Simulation summary

* Zr3TiN [R-3m], Se substituting for N, 1 in 7: PBEsol ΔE$_{sub}$ 3.38 eV
* Ni$_3$Sn [P6$_3$/mmc, no. 194], Co substitutional on Sn ($\mathrm{Co_{Sn}}$), 1/6 substitution: r2SCAN ΔE$_{sub}$ 1.27 eV